Q: What does AM05 give for the (101) face of tetragonal BaMg2Bi2 (space group I4/mmm, no. 139) (thickness t = 8.8 Å)?
A: The E_vac − E_CBM is 3.17 eV.

Q: What does DFT-HSE06 give for a sheet of AlSCl (remark: doubtful)?
A: The E_vac − E_CBM is 4.03 eV.

Task: estimate the HISS result for an ultrathin sheet of monoclinic Sn2ZrF8 (space group C2/m, no. 12) (2-layer).
Answer: E_vac − E_CBM 1.67 eV

Task: estimate the DFT-r2SCAN result for the (110) surface of BaMgGe (space group P213) (10.2 Å film).
Answer: E_vac − E_CBM 2.02 eV

Q: What does MS0 give for the (010) face of monoclinic Ag2HgGeSe3Te (space group Cm, no. 8) (thickness t = 8.4 Å)?
A: The E_vac − E_CBM is 4.39 eV.

Task: estimate the WC result for the (101) face of tetragonal Ca3Al2O6 (space group I4/mmm, no. 139) (thickness t = 7.2 Å).
Answer: E_vac − E_CBM 2.00 eV

Q: What does DFT-PBEsol give for the (101) face of tetragonal ordered Sn0.5Ge0.5Se2 (space group P-42c, no. 112) (thickness t = 10.1 Å)?
A: The E_vac − E_CBM is 4.59 eV.

Task: estimate the r2SCAN+rVV10 result for the (11-20) surface of BaGeOsO6 (space group P312) (10.3 Å film).
Answer: E_vac − E_CBM 4.87 eV